According to RPBE//rev-vdW-DF2, the elementary step CHCC* + * → CCC* + H* on TaSi2(10-12) with Si termination (remark: the surface itself rearranges) has a forward activation barrier from the adsorbed reactant of 1.32 eV.
According to r²SCAN+rVV10//rev-vdW-DF2, CH3OH(ads) → CH3(ads) + OH(ads) on Rh(211) (remark: the same calculation in rev-vdW-DF2 missed its lab check; a lower path, on which other bonds change too, may exist; the slab's lower magnetic state isn't used) has a forward activation barrier from the adsorbed reactant of 1.45 eV and an ETS relative to the gas-phase reactant of 0.47 eV.
At the optB88-vdW//rev-vdW-DF2 level, the reaction Ti(CH3CH(CH3)O)4* → Ti(CH3CH(CH3)O)3* + CH3CH(CH3)O* on Si-terminated C54-TiSi2(111) precovered with 17.6 Ti per nm² (1.82 nm² cell) (remark: the same calculation in rev-vdW-DF2 missed its lab check on clean surfaces' barriers; an adsorbed state may be short-lived; only an estimate, as no saddle converged) shows a forward activation barrier from the adsorbed reactant of 0.27 eV.
According to optB88-vdW//rev-vdW-DF2, the reaction MoH(Cp)* → MoH* + (Cp)* on Mo(111) (remark: the same calculation in rev-vdW-DF2 missed its lab check) has a forward activation barrier from the adsorbed reactant of 1.03 eV.
According to optB88-vdW//rev-vdW-DF2, CH3CO* dissociation to CH3C* + O* at the (10-11) surface of ruthenium (remark: the same calculation in rev-vdW-DF2 missed its lab check) has a forward activation barrier from the adsorbed reactant of 0.52 eV.
According to r²SCAN+rVV10//rev-vdW-DF2, the H-elimination step cyclo[CH(O)CHCH2CH2CHCH]* → cyclo[CH(O)CHCH2CHCHCH]* + H* on an Ir(211) slab (remark: the same calculation in rev-vdW-DF2 missed its lab check) has a forward activation barrier from the adsorbed reactant of 0.16 eV.
According to r²SCAN+rVV10//rev-vdW-DF2, the reaction W(cyclo[CCHCHCHCHCH])* → W* + cyclo[CCHCHCHCHCH]* on Si-terminated tetragonal WSi2(112) (remark: the same calculation in rev-vdW-DF2 missed its lab check; only an estimate, as no saddle converged) has a forward activation barrier from the adsorbed reactant of 2.16 eV.
According to rev-vdW-DF2, the elementary step CH3NCH* + * → CH3NC* + H* on RuAl(100) with Al termination (remark: this method missed its lab check) has a forward activation barrier from the adsorbed reactant of 0.98 eV.
According to rev-vdW-DF2, the reaction Mo((CH3)3CN)2(NH2)* → Mo((CH3)3CN)2(NH)* + H* on Mo/N-terminated β-Mo2N(001) (remark: this method missed its lab check; the program warned about an electronic state) has a forward activation barrier from the adsorbed reactant of 1.17 eV.
At the RPBE//rev-vdW-DF2 level, the reaction Cu(dmap)2* → Cu(CH3N(CH3)CH2C(CH3)O)(dmap)* + H* on Al-terminated θ-CuAl2(001) precovered with 5.5 CH3 per nm² (1.83 nm² cell, dmap: 1-dimethylamino-2-propoxide) (remark: the surface itself rearranges; the layer rearranges into a higher form than its reference, and a lower one may exist) shows a forward activation barrier from the adsorbed reactant of 2.02 eV and an ETS relative to the gas-phase reactant of 1.49 eV.
At the r²SCAN+rVV10//rev-vdW-DF2 level, SiH3CH3_ads → SiH2CH3_ads + H_ads on silicon-terminated tetragonal MoSi2(112) (remark: the same calculation in rev-vdW-DF2 missed its lab check) shows a forward activation barrier from the adsorbed reactant of 0.36 eV and an ETS relative to the gas-phase reactant of 0.05 eV.
According to optB88-vdW//rev-vdW-DF2, surface dissociation AlH(N(CH3)2)* → AlH* + N(CH3)2* on RhAl(110) with Al/Rh termination (remark: the same calculation in rev-vdW-DF2 missed its lab check) has a forward activation barrier from the adsorbed reactant of 0.90 eV.